{"formula": "α-Ga2O3 (R-3c) with Ce on 1.56% of the Ga sites (6.5×10²⁰ cm⁻³)", "case": "periodic array of neutral dopants, at the undoped r2SCAN lattice, no spin-orbit coupling", "xc": "r2SCAN meta-GGA", "remark": "not checked against measurements; dopant states pin the Fermi level, so the carrier count is an estimate", "rms electron–impurity matrix element times supercell volume at momentum transfer 0.59 Å⁻¹, 1.04 eV from the band edge [eV Å³]": 30}
{"formula": "bixbyite diindium trioxide", "sg": "Ia-3", "case": "Ga(In)–N(O) pair, most stable configuration of each charge state", "xc": "r2SCAN meta-GGA", "remark": "not checked against measurements", "relaxation volume ΔV_rel of the +1 charge state, Fermi energy at the valence band edge [Å3]": -4.3, "defect relaxation volume in charge state +1 at EF = E_CBM [Å3]": 1.1, "(dE_f/dε_∥)_min over orientations, (001) biaxial strain, tension positive, q = +1, EF = E_VBM [meV/%]": -24, "upper bound over defect orientations of the formation energy change per unit tensile biaxial strain in the (001) plane, charge +1, Fermi level at VBM [meV/%]": 154, "strain derivative of the defect formation energy for uniaxial stress along [110] (tensile strain positive), charge state +1, EF at the VBM, minimum over defect orientations [meV/%]": -67, "maximum strain derivative of the defect formation energy over orientations, uniaxial tension along [110], charge state +1, Fermi level at the VBM [meV/%]": 94}